Computed values

Mg4Nb2O9 (P-3c1) by r2SCAN, with a core hole → mean O 1s core-level binding energy from core-hole calculations 527.85 eV, site-to-site spread in O 1s binding energy (max − min) 0.36 eV
beta-magnesium orthosilicate, element: O by r2SCAN, with a core hole → mean O 1s core-level binding energy from core-hole calculations 529.13 eV, site-to-site spread in O 1s binding energy (max − min) 2.56 eV
tristrontium aluminate (Sr₃Al₂O₆) (No. 139), element: O by r2SCAN, with a core hole → mean O 1s core-level binding energy from core-hole calculations 528.92 eV, site-to-site spread in O 1s binding energy (max − min) 0.14 eV
aluminum vanadium molybdenum oxide AlVMoO₇ (No. 62) by r2SCAN, with a core hole → mean O 1s core-level binding energy from core-hole calculations 528.34 eV, site-to-site spread in O 1s binding energy (max − min) 0.26 eV
V₃O₆(AsO₄) (No. 115) by r2SCAN, with a core hole → mean O 1s core-level binding energy from core-hole calculations 528.68 eV, site-to-site spread in O 1s binding energy (max − min) 0.91 eV